When a neutral yttrium-on-cobalt antisite defect in YTaCo₄B₄ (P4/mmm, tetragonal) (40-atom simulation cell, with respect to the elemental phases) is calculated with r2SCAN+rVV10, the formation enthalpy is 5.38 eV. When the (001) surface of PaCl4 (I41/amd) (7.5 Å film) is calculated with DFT (r2SCAN), the net spin moment is 0.20 μB per atom. We ran DFT (PBEsol) on Tb₃Mn₃Ga₂Si (P31m, trigonal) and found that its electronic DOS in a window of about ±0.4 eV centered on the Fermi energy is 2.847 states/eV per atom, its spin polarization near E_F is -76.48 % and its largest local magnetic moment (spin contribution) is 5.922 μ_B. We ran HISS on a (001) film of CoRh2Te4 (about 12 Å thick (on the ordered crystal's own axes), with Se for the outermost Te) and found that its theoretical energy gap is 0.00 eV.